Calculated properties

r²SCAN predicts that a substitutional K impurity at the Sn site (KSn) in ordered inverse spinel zinc orthostannate in P4$_{1}$22 (remark: this charge state isn't settled) has a distance from the K atom to its nearest neighbour, O (charge +2) of 2.49 Å, a displacement of the K atom from the lattice site (charge +2) of 1.79 Å, a distance from the K atom to its nearest neighbour, O (charge +1) of 2.46 Å, a displacement of the K atom from the lattice site (charge +1) of 1.73 Å, a distance from the K atom to its nearest neighbour, O (charge 0) of 2.47 Å and a displacement of the K atom from the lattice site (charge 0) of 1.66 Å.